{"formula": "AsS2", "sg": "C2/m", "xc": "r2SCAN+D3(BJ)", "As-site bond length averaged over the 5 nearest neighbours [Å]": 2.530}
{"formula": "InAsS3", "sg": "C2/m", "xc": "r2SCAN+D3(BJ)", "As-site bond length averaged over the 5 nearest neighbours [Å]": 2.549}
{"formula": "MgAs2O6", "sg": "C2/m", "xc": "r2SCAN", "As-site bond length averaged over the 5 nearest neighbours [Å]": 1.795}